Simulation summary

According to r2SCAN+rVV10, InMe3 adsorbed on bare tetragonal W2N(001), of the β-Mo2N type (coverage 0.68 per nm², reacted: split into InCH3 (on W) and 2 × CH3 (on W), 2 In-C bonds opened) (remark: the surface is metastable, as it has a lower form) has a change in nonlocal dispersion energy on adsorption of -0.64 eV.
At the r2SCAN+rVV10 level, NO on the clean rutile SnO<sub>2</sub>(110) surface (intact molecule, surface coverage 0.78 nm^-2) (remark: a self-trapped state could be lower; the gap nearly closes, so it's sensitive to the cell and method) shows a change in nonlocal dispersion energy on adsorption of -0.13 eV, a change in zero-point vibrational energy on adsorption of 0.06 eV and a largest harmonic wavenumber of the adsorbed species of 1861 cm-1.